DFT results

r2SCAN run on cubic O3PbTi (space group Pm-3m), lattice fixed to that of PbZrO3 (remark: doubtful) finished: average electron effective mass = 0.83 m_e
PBEsol run on Li2La2Ti3O10 (space group I4/mmm) finished: average electron effective mass = 0.58 m_e
PBEsol run on monoclinic InLuO8Ta2 (space group P2), under biaxial strain of +3% in the (001) plane finished: average electron effective mass = 2.16 m_e
PBEsol run on orthorhombic O4SiTi (space group Ima2), 3 GPa (remark: doubtful) finished: average electron effective mass = 6.79 m_e
LDA run on Ruddlesden–Popper Li2Nb2O7Sr (space group I4/mmm), +1.5% strain applied along the [001] axis finished: average electron effective mass = 0.40 m_e
PBEsol run on orthorhombic Cd3Mg3S5Se (space group Pmm2) finished: average electron effective mass = 0.25 m_e
PBE run on orthorhombic ordered Hf0.5Zr0.25Ti0.25O2 (space group Pmm2), 15 GPa (remark: doubtful: the differences between the cells may be largely numerical noise or rounding) finished: average electron effective mass = 1.27 m_e
PBE+D3(BJ) run on rhombohedral AsSb3Se3 (space group R3m), +2.4% strain applied along the [1-100] axis (remark: doubtful) finished: average electron effective mass = 0.95 m_e
PBE run on Mg2HfGeO6 (space group R3) finished: average electron effective mass = 0.45 m_e
LDA run on monoclinic ordered W0.25Mo0.75SSe (space group Cm) (remark: doubtful) finished: average electron effective mass = 0.54 m_e
PBE run on triclinic GeO6SiSn (space group P1), under biaxial strain of -3% in the (001) plane finished: average electron effective mass = 0.48 m_e
r²SCAN+rVV10 run on orthorhombic HfO8SiSn2 (space group Cmm2), -2.25% strain applied along the [010] axis finished: average electron effective mass = 0.34 m_e
GFN1-xTB (tight binding) run on GeSi11 (space group P3m1) finished: average electron effective mass = 0.34 m_e
r²SCAN+D3(BJ) run on monoclinic ordered Mg0.375Cd0.125Zn0.5O (space group Pm), strained +3% in shear between [001] and [010] finished: average electron effective mass = 0.25 m_e
rSCAN run on tetragonal Al2O6PbZr (space group I-42m) finished: average electron effective mass = 0.97 m_e
PBE+D3(BJ) run on orthorhombic ClLiO2Se2 (space group Imm2), lattice fixed to that of LiS2O2Cl finished: average electron effective mass = 1.20 m_e